{"compound": "Cs2PtS2", "space_group": "Immm", "method": "PBE", "atomic volume [Å³ per atom]": 29.9}
{"compound": "GaY3Ge", "space_group": "Pnma", "method": "r2SCAN", "volumetric mass density [g/cm^3]": 5.45, "ΔE vs. competing phases [meV atom⁻¹]": 37, "cohesive energy of the solid [eV/atom]": 4.59, "total density of states (TDOS) at E_F [per eV per atom]": 0.22}